Calculated properties

Compound, System, Functional, Remark, Result
(0001) surface of α-quartz (SiO₂) with 9.7 geminal silanol groups per nm², "C atom (bonded to 3 H and C; one of 2 alike) of intact adsorbed AlMe2(OiPr), 0.70 nm⁻² coverage", HSE06 ΔSCF on r2SCAN+rVV10 geometries, "its lab check passed, but had no case like this", "core-level C 1s binding energy (from the vacuum level of the adsorbate-free surface, calibrated to one measured line) 289.84 eV"
bare Ru(0001), "C atom (bonded to 2 H, N and C; C-N 1.45 Å, C-C 1.53 Å) of intact adsorbed Hf(NEtMe)4, coverage 0.63 per nm²", RPBE ΔSCF on r2SCAN+rVV10 geometries, "its lab check passed, but had no case like this; the hole is probably overscreened in this small cell; a charge-transfer final state, so the main line may lie higher", "core-level C 1s binding energy (from the Fermi level, calibrated to one measured line) 286.09 eV"
clean Mo(110) surface, "C atom (bonded to 3 H and C) of intact adsorbed acetylacetone (enol), 0.89 nm⁻² coverage", RPBE ΔSCF on r2SCAN+rVV10 geometries, "its lab check passed, but had no case like this", "core-level C 1s binding energy (from the Fermi level, calibrated to one measured line) 285.00 eV"
non-crystalline Al₂O₃ carrying 7.2 fluorine atoms per nm² of surface, "C atom (bonded to 2 H, C and Al; one of 2 alike) of intact adsorbed AlEt3, 0.90 nm⁻² coverage", PBEsol ΔSCF on r2SCAN+rVV10 geometries, "its lab check passed, but had no case like this; one small patch, and a learned potential made the glass; the surface is metastable, as it has a lower form; partly dissociated, with a bond stretched by over 18%; a bond of the surface opens", "core-level C 1s binding energy (from the vacuum level of the adsorbate-free surface, calibrated to one measured line) 289.72 eV"
"OH-terminated m-HfO₂(-111) (terminal OH: 2.3 nm⁻², bridging OH: 2.3 nm⁻²)", "C atom (bonded to 3 H and Si; one of 3 alike) of intact adsorbed SiMe3(OMe), 0.76 nm⁻² coverage", HSE06 ΔSCF on r2SCAN+rVV10 geometries, "its lab check passed, but had no case like this; at best metastable, as a reacted form is lower", "core-level C 1s binding energy (from the vacuum level of the adsorbate-free surface, calibrated to one measured line) 289.90 eV"
clean Si(100)-p(2×2) with buckled dimers, "C atom (bonded to 3 H and Si; one of 2 alike) of intact adsorbed SiMe2Cl2, 0.85 nm⁻² coverage", HSE06 ΔSCF on r2SCAN+rVV10 geometries, "its lab check passed, but had no case like this; at best metastable, as a reacted form is lower", "core-level C 1s binding energy (from the vacuum level of the adsorbate-free surface, calibrated to one measured line) 289.89 eV"